First-principles data

crystal; symmetry; system; method; remark; result
6-atom Re cluster on θ-TaN(0001) with a full layer of NH in the sites of the next N; -; most favorable adsorption geometry found, cluster unreacted with the surface; r²SCAN+rVV10; "this method missed its lab check; a lower flat form between the capping groups may have been missed; rests on an intact structure that is metastable against reacting with the surface; the program warned about an electronic state; the slab's magnetism may be an artefact; a cluster changed between flat and heaped in this method; an idealized termination"; "cluster binding energy per atom vs. separated adatoms on the surface (positive = bound) 1.58 eV; E_(N−1) + E1 − EN (adsorbed clusters and isolated adatom) 2.78 eV; E_form per atom (vs. bulk metal) 3.12 eV; binding energy per atom relative to free atoms (positive = bound) 4.84 eV; dissociation energy into adsorbed 4-atom and 2-atom clusters 3.60 eV; dissociation energy into adsorbed 3-atom and 3-atom clusters 1.55 eV"
aqueous germanium–hydrogen bond oxidation in the Ge(SiH3)3–H cluster model of SiGe with ClO⁻ as the oxidizing agent; -; one-step oxidation pathway at c_etchant = 1 M, model with 3 additional explicit H₂O; LC-ωPBE-D3(BJ)/SMD//B3LYP-D4; this method missed its lab check; "complexation free energy at 25 °C (reactant complex minus separated reactants) 42.4 kJ/mol; Gibbs energy of the transition state relative to the separated reactants (Ge-O forms, H-O forms, Ge-H breaks and O-Cl breaks, 25 °C) 135.6 kJ/mol; G(product complex) − G(separated reactants) at 25 °C -298.3 kJ/mol"
diamond (C); -; Nb on a lattice site, charge 0, spin 1/2, about D2d symmetry, nucleus: Nb with 12 C at 1.89 to 2.59 Å, part of the defect and with the most spin; HSE06 hybrid DFT; not checked against measurements; "⁹³Nb NQCC -57.8 MHz; η 0.00"
monoclinic ZrO2; P21/c; Ge on Zr's site next to N on O's site, charge +1, at a 3-fold site of O, C1 symmetry, local vibrational mode: the only one, mainly a stretch of O-N; RPBE at r²SCAN's lattice; its lab check passed, but had no case like this; wave number within the harmonic approximation 842 1/cm
bare, unpassivated (100) TiN; -; "surface Ti atom (bonded to 5 N, and to C of the adsorbate; 0.1 Å above the adsorbate-free surface's top heavy atom) beside intact adsorbed HCHO, at a coverage of 0.86/nm²"; RPBE ΔSCF on r²SCAN+rVV10 geometries; "its lab check passed, but had no case like this; its calibration, in a metal, may not carry over"; Ti 2p3/2 binding energy (referenced to the Fermi level, calibrated to one measured line) 454.95 eV
single Pb atom on free-standing ML 1H-WS2 with a pair of nearest-neighbour vacant S columns; -; adsorbed state, relaxed; r²SCAN+rVV10; -; shortest Pb–S interatomic distance 2.94 Å
wurtzite GaN; P63mc; Be on Ga's site next to Fe on Ga's site, charge 0, spin 3, about C1 symmetry, nucleus: Fe with 4 N at 1.96 to 1.98 Å, part of the defect and with the most spin; DD-PBE0 on HSE06 geometries; "transition-metal guests' couplings missed their lab check; a state with opposed spins is lower; not HSE06's ground state; the orbital term is left out, and may be large"; "isotropic component of the ⁵⁷Fe A tensor -12.1 MHz; iron-57 axial hyperfine constant (A∥ − A_iso)/2 -0.05 MHz"
reaction RhCp(CO)2* → Rh(cyclo[CCHCHCHCH])(CO)2* + H* on Rh(211) precovered with 11.2 H per nm²; -; 1.78 nm² surface supercell; rev-vdW-DF2; "this method missed its lab check on clean surfaces' barriers; the barrier may be too low, as DFT didn't follow the whole path; DFT didn't follow the whole path; the saddle is mainly another motion than the bond's breaking"; transition-state energy relative to the gas-phase reactant -2.95 eV
the reaction Hf(MeCp)2(NH3)* → Hf(MeCp)2(NH2)* + H* on Hf/N-terminated HfN(100); -; -; r²SCAN+rVV10//rev-vdW-DF2; the same calculation in rev-vdW-DF2 missed its lab check; energy barrier for the surface reaction from the adsorbed initial state 0.49 eV
intermediate of the gas-phase reaction Hf(CH3)2Cp2 + Si(OH)3(Si(OH)3) → Hf(Si(OH)3)(CH3)Cp2 + Si(OH)3(CH3); -; "singlet, whose only reacting bonds are the old Si-Si and the new Si-C; second reactant: a molecular model of an oxygen vacancy, which is an Si-Si bond; surface modeled: silica"; PBE0-D3(BJ)//ωB97X-D3(BJ); not checked against measurements; 298 K enthalpy referenced to the isolated reactants -80.5 kJ/mol
wurtzite AlN; P6_3mc; Al-site Li, total magnetic moment 3 μB for q = +1 and 2 μB for q = 0, metastable configuration at q = 0; HISS + one-dimensional multiphonon theory with HSE06 coupling; "the spin is unsure; such values missed their lab check badly, and real capture can be far faster"; hole capture cross section by direct multiphonon emission at 300 K for the defect in charge state 0 1.6e-14 cm²
melt-quenched amorphous InGaZnO4 (quench rate 270 K/ps); -; "O atom (neighbours Ga at 1.89 Å (which has 4 O), Ga at 1.97 Å (4 O), In at 2.16 Å (4 O); 2.27 Å from the defect) at an O vacancy (charge +2; the missing O was bonded to 2 In and 1 Ga; nearest metals Ga at 2.1 Å, In at 2.4 Å, In at 2.8 Å, Ga at 3.5 Å and In at 3.8 Å), 1 eV line broadening, absolute energy scale set by the measured peak of ZnO"; LAK with a full core hole on r²SCAN geometries; "not checked against measurements; a learned potential made the glass; includes a lasting rearrangement of the glass"; "X-ray absorption cross-section σ at O K-edge peak 1 of 3 1.06 Mb; O K-edge absorption cross section at the 2nd of 3 peaks 0.53 Mb; O K-edge XANES intensity at the top of peak 3 of 3 (as a cross section) 0.48 Mb"
cubic Y2O3; Ia-3; Zr on Y's site next to a vacancy of Y, charge -1, spin 1/2, on the Y site with 6 O at a mean 2.28 Å and the Y site with 6 O at a mean 2.28 Å, about C1 symmetry, nucleus: Y with 6 O at 2.23 to 2.32 Å, 2.3 Å from the atom with the most spin; HSE06 hybrid DFT; "this charge is never the stable one; the isotropic part lacks core polarization"; "⁸⁹Y isotropic hyperfine coupling constant 6.53 MHz; anisotropic ⁸⁹Y hyperfine parameter b (A∥ = a + 2b) -0.42 MHz"
trimethylsilylated α-cristobalite SiO2(101) (2.4 OSiMe3/nm², 2.4 OH/nm²); -; band of the symmetric C-H stretch of CH3 bonded to Si (5 modes per cell) at the reacting site after the step O-H* + SiMe3(NMe2) → O-SiMe3* + HNMe2, 1.6 nm² supercell; r²SCAN+rVV10; "such values missed their lab check in r2SCAN+rVV10; one of several forms of this termination; the product may have lower forms"; "lowest harmonic frequency in the band 3008 1/cm; highest harmonic frequency in the band 3028 1/cm; harmonic vibrational frequency for an electric field normal to the surface 3022 1/cm; harmonic wavenumber for an electric field parallel to the surface 3017 1/cm"
elementary step Al(CH3)3* → Al(CH3)2* + CH3* on the Al-terminated D0₂₃-ZrAl3(110) slab; -; -; RPBE//rev-vdW-DF2; this method puts whole depositions too far uphill; reaction energy for separately adsorbed reactants and products -0.11 eV
tungsten-doped TiO2 in the anatase (I41/amd) structure (W on 3.12% of Ti sites, 9.1×10²⁰ W atoms per cm³); -; periodic dopants in the neutral charge state, lattice vectors of the r2SCAN-relaxed undoped host, spin-orbit effects omitted; r2SCAN meta-GGA; not checked against measurements; EF − EC (undoped host with the same number of electrons in jellium) 0.450 eV